Calculated properties

With r²SCAN, we obtain for trigonal Au2Ba3 (space group P-3m1) a volume-normalised absorption cross-section of a small spherical particle in water over 400–700 nm of 45 μm²/μm³ and a volume-normalised absorption cross-section of a small spherical particle in water over 700–1350 nm of 8.1 μm²/μm³.

With r²SCAN+rVV10 shifted to the HSE06 gap, we obtain for trigonal IrNaRbBr6 (space group P312) a RI (long-wavelength limit) of 2.07, an optical permittivity ε_opt of 4.29, a 589 nm refractive index of 1.82, a long-wavelength Δn of 0.138, a refractive-index anisotropy at 589 nm of 0.446 and an E_onset (direct absorption, α = 1/μm) of 1.24 eV.